DFT results

At the r²SCAN+rVV10 level, an isolated slab with 8 metal-atom layers built from bulk P21/c Hf0.5Zr0.5O2 in the (011) orientation (Hf and Zr in alternate planes, with 3 × (O replaced by 2 F) on each face per 38 Å² cell) (remark: not checked against measurements) shows an effective coordination number (ECN) in cation layer 7, counting from the face with higher E_vac of 6.8 and an effective coordination number (ECN) in cation layer 8, counting from the face with higher E_vac of 5.9. At the r²SCAN+rVV10 level, a substrate-free ZrO2 film with a thickness of 8 cation layers, cut parallel to the (101) plane of the polar Pca21 crystal (polar axis c, with 2 × (O replaced by 2 F) on each face per 37 Å² cell) (remark: not checked against measurements; it may have no barrier to the lower form; only metastable) shows an effective coordination number CN_eff for cation plane 7, starting from the surface with positive polarization charge of 6.8 and an effective coordination number CN_eff for cation plane 8, starting from the surface with positive polarization charge of 5.3. At the r²SCAN+rVV10 level, a free-standing (101) film of 8 cation layers cut from polar orthorhombic (Pca21) HfO2 (polar axis c, with 1 × (F⁻ added on the positive face and O replaced by F on the negative face) per 36 Å² cell) (remark: not checked against measurements) shows an effective coordination number CN_eff for cation plane 7, starting from the surface with positive polarization charge of 6.6 and an effective coordination number CN_eff for cation plane 8, starting from the surface with positive polarization charge of 5.1.